Sr₃Ga₃SbSi₂O₁₄ (P321), at a temperature of 300 K by r2SCAN → intragranular κ_lat along the a axis (grain size 100 nm) 1.4 W/(m·K), single-grain lattice thermal conductivity κ_l (b axis, 100 nm grain) 1.4 W/(m·K), phonon thermal conductivity in the c direction inside one 100 nm grain 2.4 W/(m·K)
MnIn4SnS8 (R3m), at 600 K by r2SCAN (remark: metallic, and in good metals electrons carry most of the heat; the lattice part leaves out scattering by electrons, so may be too high) → intragranular κ_lat along the a axis (grain size 100 nm) 0.98 W/(m·K), single-grain lattice thermal conductivity κ_l (b axis, 100 nm grain) 0.98 W/(m·K), phonon thermal conductivity in the c direction inside one 100 nm grain 0.76 W/(m·K)